non-crystalline Ga-Zn oxide of metal composition Ga:Zn = 2:1, Ga atom (bonded to 5 O; to 4 O without the defect; 2.41 Å from the defect) at interstitial H (charge -1; as a hydroxyl; nearest metals Ga at 2.4 Å, Zn at 2.5 Å, Zn at 3.1 Å, Ga at 3.1 Å and Zn at 3.2 Å) by HSE06 on r2SCAN geometries (remark: such values missed their lab check; a learned potential made the glass; it may ionize in a larger cell; metals trap two of the electrons) -> C_Q (e²qQ/h) of ⁷¹Ga 14.5 MHz
amorphous multicomponent oxide with In, Ga and Zn cations in a mole ratio of 3:2:1, Ga atom (bonded to 4 O; 3.76 Å from the defect) at an O vacancy with one H 2.0 Å away (charge -1; as H on metal; the missing O was bonded to 3 In and 1 Ga; the metals nearest to the vacant site are Ga at 1.8 Å, In at 1.8 Å, In at 2.2 Å, In at 2.4 Å and Ga at 3.8 Å) by HSE06 on r2SCAN geometries (remark: such values missed their lab check; a learned potential made the glass; it may ionize in a larger cell; metals trap two of the electrons, and in HSE06 such forms are almost never as stable as charge +1) -> C_Q (e²qQ/h) of ⁷¹Ga -23.1 MHz
non-crystalline Ga-Zn oxide of metal composition Ga:Zn = 5:1, Ga atom (bonded to 4 O at 1.78 to 1.90 Å), defect-free, quenched sample 5 by LAK on r2SCAN geometries (remark: such values missed their lab check; a learned potential made the glass) -> C_Q (e²qQ/h) of ⁷¹Ga -15.4 MHz
amorphous In-Ga oxide (In:Ga = 1:2), Ga atom (bonded to 5 O; 3.15 Å from the defect) at interstitial H (charge -1; as H on metal; nearest metals Ga at 1.7 Å, In at 1.9 Å, Ga at 3.1 Å, Ga at 3.2 Å and In at 3.2 Å) by HSE06 on r2SCAN geometries (remark: such values missed their lab check; a learned potential made the glass; usually not the lowest form at this charge; includes a lasting rearrangement of the glass; the sign means little, as η is near 1) -> C_Q (e²qQ/h) of ⁷¹Ga -8.1 MHz